* reaction Ru(EtCp)2(g) + Al(C2H5)3(g) → RuAl(s) + 7/2 CH3CCH(g) + 19/4 C2H4(g): CCSD(T) with measured sublimation enthalpies and rev-vdW-DF2's formation energy of the solid ΔH(298 K) of reaction 7.70 eV
* α-Al2O3 (R-3c), Re on Al's site, net spin 1 μB at charge -1 and 0 μB at charge -2: HSE06 ΔQ (-1/-2) 1.61 amu^½ Å, maximum atomic displacement between charge states -1 and -2 0.12 angstrom